Relaxed structures from a DFT study of the Al vacancy at the perfect basal screw dislocation in AlN (P63mc)

They can include metastable forms and reference structures, such as a clean host or a free molecule. Learned potentials proposed many of the starting structures, and made any amorphous part.

The defect in the dipole's cell (Al287N288, charge +3), relaxed in r2SCAN:
575
Lattice="16.2484 -14.9327 1.5532 16.1962 14.9327 -1.5536 0 0 12.4276" pbc="T T T"
Al 10.141 7.756 -0.582
Al 20.955 7.75 -0.511
N 20.955 9.643 -0.481
N 20.972 4.637 -0.362
Al 11.949 5.283 -0.362
N 11.935 7.187 -0.423
N 17.344 7.166 -0.363
Al 15.548 7.755 -0.351
N 15.549 9.652 -0.364
Al 11.963 10.215 -0.444
Al 17.346 10.238 -0.368
N 15.551 4.682 -0.251
Al 17.34 5.275 -0.261
N 17.336 12.134 -0.309
Al 15.549 12.717 -0.288
N 11.922 2.202 -0.13
N 25.128 2.198 -0.139
Al 15.505 2.785 -0.068
Al 20.686 2.823 -0.115
N 17.282 2.18 -0.007
Al 29.102 2.789 0.05
N 15.534 -0.306 0.17
Al 11.949 0.3 0.182
Al 17.313 0.279 0.183
N 3.779 2.193 0.164
N 24.073 2.334 0.225
Al 15.536 -2.2 0.301
N 20.938 -0.352 0.331
N 11.957 -2.782 0.362
N 17.328 -2.803 0.353
N 10.19 -0.294 0.358
Al 20.844 -2.282 0.471
Al 10.171 -2.176 0.495
Al 7.446 2.794 0.515
Al 25.442 5.31 0.515
N 10.168 -5.251 0.589
N 7.443 4.695 0.588
Al 22.735 -4.693 0.709
N 22.722 -2.712 0.73
Al 22.741 -0.367 0.698
Al 23.656 7.764 0.787
N 26.392 -5.254 0.946
Al 6.544 -4.67 0.891
N 6.529 -2.777 0.934
N 23.703 4.725 0.874
Al 9.228 5.274 0.971
N 9.218 7.185 0.956
Al 26.446 -2.279 1.12
Al 4.74 -2.201 1.149
N 26.381 -0.316 1.109
N 20.045 7.158 1.068
Al 12.851 7.753 1.14
N 12.851 9.652 1.119
Al 20.039 10.246 1.089
N 28.211 -2.811 1.185
N 12.858 4.691 1.216
Al 20.036 5.279 1.217
N 14.645 7.171 1.205
Al 18.244 7.757 1.176
N 18.247 9.649 1.177
Al 14.652 10.233 1.191
Al 6.482 0.329 1.284
Al 28.187 0.253 1.308
N 9.176 2.201 1.254
N 18.258 4.668 1.299
Al 14.651 5.274 1.287
N 14.644 12.134 1.255
Al 18.239 12.726 1.252
N 4.723 -0.307 1.351
N 31.78 -0.315 1.387
Al 1.131 0.282 1.425
Al 12.836 2.795 1.412
N 14.619 2.194 1.5
N 20.03 2.175 1.522
Al 18.203 2.771 1.51
N 14.661 -12.763 1.599
N 28.192 2.169 1.574
Al 18.254 -12.15 1.665
Al 14.637 0.295 1.703
N 12.883 -10.259 1.836
N 18.258 -10.251 1.819
Al 14.687 -9.657 1.803
N 12.861 -0.294 1.751
N 18.246 -0.312 1.759
Al 20.032 0.273 1.847
Al 4.686 2.8 1.764
Al 20.048 -9.653 1.925
N 14.654 -7.768 1.895
Al 18.242 -7.184 1.935
Al 12.876 -7.142 1.941
N 18.237 -5.292 1.946
Al 14.654 -4.677 1.92
N 14.646 -2.788 1.866
Al 12.858 -2.184 1.893
Al 18.219 -2.214 1.905
Al 9.219 0.286 1.904
N 6.437 2.179 1.929
N 20.042 -7.757 2.031
N 12.861 -5.264 1.977
N 20.01 -2.83 2.032
Al 26.633 2.969 1.961
N 26.435 4.762 2.01
N 9.273 -7.742 2.099
Al 20.025 -4.723 2.053
N 9.238 -2.762 2.088
Al 6.505 5.261 2.134
Al 9.251 -4.652 2.157
Al 23.667 -7.182 2.265
N 23.673 -5.258 2.261
N 23.733 -0.412 2.266
N 7.466 -5.271 2.411
Al 23.707 -2.306 2.372
Al 22.718 5.342 2.38
N 22.736 7.212 2.377
Al 25.485 -4.738 2.511
Al 7.456 -2.177 2.478
Al 10.143 7.739 2.535
N 25.492 -2.835 2.592
N 10.162 4.691 2.568
Al 20.935 7.777 2.606
N 20.946 9.663 2.628
N 3.831 -2.794 2.701
N 7.498 -0.287 2.695
Al 25.46 0.249 2.691
Al 11.953 5.276 2.744
N 11.94 7.174 2.684
N 17.347 7.162 2.741
N 15.549 9.651 2.742
Al 11.944 10.225 2.664
Al 17.345 10.239 2.74
Al 29.111 -2.219 2.768
Al 10.154 2.802 2.796
N 20.971 4.685 2.763
Al 17.347 5.268 2.85
Al 15.55 7.754 2.755
N 17.336 12.135 2.799
Al 15.548 12.718 2.823
N 29.081 -0.311 2.861
N 15.558 4.679 2.855
N 2.029 -0.309 2.957
Al 3.813 0.301 2.952
Al 30.889 0.266 2.955
N 11.925 2.2 2.975
Al 15.535 2.781 3.032
N 17.332 2.182 3.086
N 25.519 2.185 3.126
Al 20.901 2.776 3.104
N 17.353 -12.753 3.19
Al 15.581 -12.159 3.173
N 22.52 2.008 3.244
Al 29.149 2.788 3.197
Al 23.891 3.038 3.159
N 15.567 -10.263 3.341
N 15.548 -0.3 3.272
Al 11.951 0.3 3.288
Al 17.334 0.281 3.289
N 3.779 2.191 3.271
Al 17.362 -9.663 3.38
Al 12.045 -9.581 3.414
Al 15.542 -2.196 3.407
N 20.927 -0.376 3.437
N 20.957 -10.232 3.478
N 17.344 -7.772 3.476
N 11.976 -7.721 3.505
Al 15.558 -7.169 3.453
N 15.546 -5.28 3.474
Al 11.966 -4.662 3.541
Al 17.338 -4.695 3.493
N 11.96 -2.78 3.469
N 17.33 -2.801 3.454
N 10.192 -0.294 3.463
Al 20.951 -7.192 3.609
Al 10.182 -7.115 3.636
N 20.954 -5.294 3.611
Al 20.922 -2.253 3.594
Al 10.173 -2.175 3.6
Al 7.446 2.788 3.622
Al 25.503 5.398 3.623
N 10.169 -5.24 3.691
Al 22.694 0.258 3.702
N 7.442 4.684 3.695
N 22.751 -7.767 3.787
Al 22.742 -4.725 3.818
N 22.731 -2.827 3.847
N 23.744 4.731 3.877
Al 23.656 7.813 3.901
Al 6.542 -4.665 3.993
N 6.529 -2.772 4.039
N 26.395 -5.293 4.067
Al 9.228 5.26 4.079
N 9.218 7.161 4.067
Al 26.399 -2.221 4.176
N 26.391 -0.309 4.24
N 20.038 7.167 4.183
Al 12.851 7.753 4.242
N 12.849 9.652 4.221
Al 20.036 10.25 4.201
N 28.184 -2.801 4.289
Al 4.739 -2.202 4.256
N 12.859 4.687 4.323
Al 20.034 5.274 4.317
N 14.646 7.169 4.31
Al 18.24 7.756 4.286
N 18.245 9.65 4.284
Al 14.648 10.233 4.295
Al 6.482 0.326 4.392
Al 28.182 0.266 4.431
N 9.177 2.199 4.36
N 18.253 4.672 4.415
Al 14.652 5.271 4.391
N 14.636 12.133 4.361
Al 18.24 12.726 4.359
N 4.722 -0.307 4.458
N 31.779 -0.315 4.497
Al 1.13 0.282 4.535
Al 12.842 2.792 4.513
N 14.629 2.193 4.596
Al 18.218 2.77 4.637
N 14.688 -12.766 4.709
N 19.989 2.162 4.7
N 28.179 2.183 4.682
Al 18.252 -12.152 4.773
Al 14.643 0.294 4.806
Al 26.435 2.822 4.788
N 12.895 -10.255 4.935
N 18.256 -10.254 4.927
Al 14.695 -9.652 4.914
N 12.864 -0.292 4.856
N 18.228 -0.324 4.869
Al 20.013 0.259 4.946
Al 4.686 2.797 4.871
Al 20.047 -9.658 5.033
N 14.659 -7.765 5.003
Al 18.244 -7.184 5.042
Al 14.656 -4.676 5.028
N 14.648 -2.787 4.969
Al 12.86 -2.183 4.999
Al 18.229 -2.22 5.006
Al 9.22 0.284 5.01
N 6.438 2.177 5.038
N 20.04 -7.765 5.14
Al 12.881 -7.137 5.06
N 12.862 -5.259 5.09
N 18.239 -5.293 5.051
N 20.016 -2.832 5.128
N 26.416 4.701 5.086
N 9.27 -7.687 5.212
Al 20.031 -4.719 5.151
N 9.241 -2.756 5.194
Al 6.504 5.253 5.24
Al 9.256 -4.645 5.264
N 23.666 -0.299 5.332
Al 23.67 -7.199 5.375
N 23.677 -5.294 5.37
Al 23.651 -2.209 5.407
N 7.465 -5.24 5.524
Al 22.728 5.311 5.475
N 22.748 7.185 5.465
Al 25.468 -4.711 5.597
Al 7.456 -2.178 5.585
Al 10.141 7.741 5.63
N 25.45 -2.799 5.67
N 10.162 4.687 5.678
Al 20.942 7.769 5.71
N 20.951 9.658 5.736
N 3.832 -2.791 5.811
N 7.499 -0.288 5.803
Al 25.427 0.252 5.791
Al 11.951 5.276 5.847
N 11.938 7.174 5.787
N 15.55 9.649 5.846
Al 11.939 10.224 5.763
Al 17.345 10.238 5.846
Al 29.096 -2.22 5.865
Al 10.155 2.8 5.902
N 20.986 4.662 5.864
N 17.342 7.164 5.85
Al 15.548 7.753 5.861
N 17.338 12.134 5.905
Al 15.55 12.718 5.923
N 29.083 -0.315 5.973
N 15.55 4.681 5.964
Al 17.341 5.269 5.955
N 2.03 -0.309 6.064
Al 3.813 0.302 6.06
Al 30.882 0.271 6.064
N 11.927 2.199 6.078
Al 15.523 2.782 6.138
N 17.304 2.179 6.196
N 25.504 2.177 6.246
N 17.355 -12.754 6.301
Al 15.584 -12.16 6.293
Al 20.881 2.744 6.264
Al 29.096 2.778 6.279
N 15.537 -0.305 6.381
Al 11.952 0.299 6.393
Al 17.321 0.279 6.393
N 3.779 2.192 6.381
N 15.569 -10.264 6.452
Al 17.362 -9.664 6.489
Al 12.014 -9.628 6.524
Al 15.54 -2.199 6.512
N 20.902 -0.373 6.55
Al 23.888 2.975 6.503
N 20.956 -10.238 6.586
N 17.345 -7.773 6.583
N 11.97 -7.745 6.609
Al 15.559 -7.171 6.563
N 15.545 -5.283 6.581
Al 17.337 -4.699 6.597
N 11.96 -2.777 6.576
N 17.327 -2.808 6.555
N 10.192 -0.292 6.571
Al 20.953 -7.193 6.713
N 20.957 -5.294 6.714
Al 11.968 -4.658 6.651
Al 10.174 -2.173 6.709
Al 20.913 -2.25 6.687
Al 7.448 2.792 6.732
Al 25.531 5.365 6.696
Al 10.192 -7.103 6.753
N 10.173 -5.231 6.802
Al 22.67 0.243 6.845
N 22.478 2.049 6.791
N 7.444 4.691 6.807
N 22.748 -7.78 6.896
Al 22.746 -4.708 6.896
N 22.728 -2.801 6.925
N 23.758 4.746 6.961
Al 23.664 7.79 7.002
Al 6.541 -4.656 7.108
N 26.389 -5.288 7.159
N 6.528 -2.767 7.151
Al 26.378 -2.226 7.24
Al 9.231 5.267 7.186
N 9.221 7.174 7.175
N 26.375 -0.317 7.342
N 20.041 7.155 7.287
Al 12.85 7.75 7.343
N 12.851 9.648 7.319
Al 20.038 10.248 7.307
N 28.172 -2.802 7.394
Al 4.739 -2.199 7.365
N 12.852 4.692 7.432
Al 20.037 5.26 7.413
N 14.644 7.171 7.417
Al 18.243 7.753 7.391
N 18.247 9.648 7.391
Al 14.652 10.229 7.398
Al 6.483 0.328 7.499
Al 28.174 0.252 7.534
N 9.179 2.201 7.469
N 18.248 4.671 7.52
Al 14.646 5.274 7.496
N 14.647 12.128 7.462
Al 18.24 12.726 7.465
N 4.722 -0.305 7.567
N 31.784 -0.315 7.601
Al 1.131 0.283 7.64
Al 12.831 2.795 7.62
N 14.609 2.193 7.699
Al 18.182 2.768 7.745
N 14.666 -12.76 7.816
N 19.929 2.147 7.84
N 28.174 2.163 7.802
Al 26.434 2.8 7.83
Al 18.253 -12.151 7.882
Al 14.635 0.293 7.912
N 12.886 -10.263 8.048
N 18.256 -10.253 8.036
Al 14.683 -9.661 8.021
N 12.858 -0.294 7.965
N 18.204 -0.335 7.979
Al 19.983 0.254 8.046
Al 4.688 2.802 7.979
Al 20.047 -9.657 8.139
N 14.656 -7.771 8.11
Al 18.242 -7.187 8.149
Al 14.652 -4.683 8.134
N 14.644 -2.793 8.076
Al 12.858 -2.183 8.107
Al 18.216 -2.227 8.107
Al 9.22 0.286 8.118
N 6.438 2.179 8.146
N 20.039 -7.765 8.246
Al 12.876 -7.154 8.164
N 12.859 -5.271 8.197
N 18.235 -5.296 8.158
Al 20.026 -4.724 8.247
N 20.005 -2.838 8.226
N 26.411 4.674 8.198
N 9.28 -7.708 8.314
N 9.239 -2.759 8.303
Al 9.255 -4.648 8.375
Al 6.508 5.267 8.351
Al 23.668 -7.2 8.47
N 23.669 -5.298 8.463
Al 23.639 -2.221 8.486
N 23.65 -0.311 8.478
N 7.466 -5.257 8.628
Al 22.731 5.298 8.58
N 22.748 7.172 8.569
Al 25.458 -4.725 8.683
Al 7.456 -2.176 8.695
Al 10.138 7.757 8.738
N 25.437 -2.82 8.752
N 10.16 4.696 8.788
Al 20.945 7.763 8.811
N 20.951 9.652 8.841
N 3.832 -2.793 8.918
N 7.498 -0.287 8.911
Al 25.416 0.226 8.879
N 11.934 7.188 8.896
Al 11.962 10.207 8.868
Al 29.114 -2.228 8.954
Al 10.152 2.805 9.012
N 20.99 4.635 8.962
Al 11.948 5.284 8.956
N 17.342 7.166 8.957
Al 15.547 7.754 8.967
N 15.549 9.65 8.954
Al 17.347 10.236 8.952
N 17.338 12.133 9.012
Al 15.551 12.715 9.031
N 29.094 -0.326 9.074
N 15.543 4.683 9.069
Al 17.334 5.274 9.056
N 2.03 -0.309 9.171
Al 3.814 0.303 9.167
Al 30.89 0.265 9.166
N 11.923 2.202 9.188
Al 15.492 2.785 9.241
N 17.256 2.172 9.295
N 25.461 2.163 9.341
N 17.351 -12.752 9.407
Al 15.575 -12.161 9.392
Al 20.879 2.716 9.352
Al 29.109 2.764 9.367
N 15.525 -0.31 9.49
Al 11.95 0.3 9.502
Al 17.304 0.274 9.498
N 3.779 2.194 9.487
N 15.562 -10.266 9.561
Al 17.358 -9.665 9.596
Al 12.008 -9.643 9.631
Al 15.533 -2.203 9.619
N 20.96 -10.228 9.695
N 11.967 -7.758 9.719
N 17.342 -7.773 9.692
Al 15.553 -7.176 9.669
N 15.542 -5.287 9.69
Al 17.334 -4.703 9.703
N 11.959 -2.784 9.684
N 17.321 -2.812 9.663
N 20.89 -0.383 9.654
N 10.191 -0.294 9.68
Al 23.82 2.925 9.709
Al 20.946 -7.195 9.819
N 20.943 -5.298 9.821
Al 11.965 -4.666 9.758
Al 20.892 -2.259 9.775
Al 10.172 -2.175 9.817
Al 7.447 2.794 9.838
Al 25.501 5.339 9.795
Al 10.188 -7.121 9.861
N 10.169 -5.246 9.911
N 7.444 4.695 9.913
N 22.753 -7.754 10.011
Al 22.728 -4.735 9.978
N 22.699 -2.842 9.991
Al 22.648 0.215 9.987
N 23.741 4.713 10.067
Al 23.655 7.763 10.118
Al 6.544 -4.669 10.214
N 22.414 2.025 10.176
N 26.385 -5.25 10.273
N 6.529 -2.776 10.258
Al 26.442 -2.305 10.257
Al 9.227 5.277 10.292
N 9.215 7.192 10.278
N 26.419 -0.39 10.374
N 20.043 7.151 10.389
N 12.854 9.65 10.435
Al 20.04 10.243 10.414
N 28.209 -2.826 10.49
Al 4.74 -2.202 10.471
N 12.853 4.696 10.539
Al 20.037 5.267 10.494
N 14.645 7.172 10.526
Al 12.852 7.752 10.456
Al 18.243 7.753 10.497
N 18.248 9.647 10.498
Al 14.656 10.23 10.508
Al 28.19 0.229 10.629
Al 6.483 0.328 10.605
N 9.177 2.202 10.576
N 18.244 4.674 10.62
Al 14.647 5.275 10.606
N 14.645 12.129 10.572
Al 18.24 12.724 10.573
N 4.723 -0.307 10.673
N 31.782 -0.317 10.709
Al 1.131 0.282 10.747
Al 12.829 2.798 10.732
N 14.609 2.196 10.818
Al 18.113 2.777 10.822
Al 26.513 2.836 10.763
N 14.671 -12.767 10.924
N 19.84 2.132 10.882
N 28.172 2.137 10.906
Al 18.252 -12.15 10.988
Al 14.632 0.294 11.023
N 18.257 -10.251 11.142
Al 14.677 -9.665 11.13
N 12.857 -0.294 11.073
N 18.201 -0.34 11.088
Al 19.971 0.251 11.138
Al 4.688 2.803 11.085
N 12.873 -10.279 11.166
Al 20.047 -9.653 11.248
N 14.651 -7.775 11.219
Al 14.65 -4.684 11.242
N 14.643 -2.794 11.187
Al 12.856 -2.184 11.214
Al 18.202 -2.229 11.213
Al 9.219 0.287 11.225
Al 12.87 -7.159 11.27
Al 18.24 -7.184 11.257
N 12.857 -5.276 11.305
N 18.234 -5.291 11.268
N 20.002 -2.83 11.333
N 6.438 2.179 11.251
N 26.376 4.611 11.321
N 20.039 -7.757 11.358
N 9.276 -7.736 11.425
Al 20.023 -4.725 11.355
N 9.238 -2.766 11.411
Al 9.252 -4.657 11.481
Al 23.606 -2.368 11.532
N 23.655 -0.443 11.545
Al 6.506 5.271 11.453
Al 23.671 -7.164 11.587
N 23.678 -5.211 11.589
N 7.464 -5.276 11.737
N 22.748 7.125 11.683
Al 25.489 -4.69 11.814
Al 7.456 -2.178 11.801
Al 22.771 5.21 11.756
N 25.482 -2.673 11.88
Al 25.458 -0.463 11.914
N 10.16 4.698 11.891
N 3.833 -2.797 12.025
N 7.498 -0.288 12.017
Al 29.111 -2.232 12.07
Al 10.152 2.807 12.119
N 29.084 -0.327 12.182
N 2.031 -0.31 12.277
Al 3.814 0.302 12.272
Al 30.886 0.267 12.273
N 17.351 -12.753 12.514
Al 15.576 -12.162 12.499
N 15.565 -10.267 12.665
Al 17.359 -9.664 12.701
Al 11.996 -9.643 12.747
N 20.96 -10.228 12.8
N 11.955 -7.765 12.827
N 17.342 -7.772 12.798
Al 15.555 -7.173 12.774
N 15.545 -5.283 12.796
Al 17.336 -4.697 12.815
Al 20.951 -7.18 12.928
N 20.958 -5.267 12.932
Al 11.962 -4.664 12.861
Al 10.177 -7.127 12.97
N 22.753 -7.748 13.107
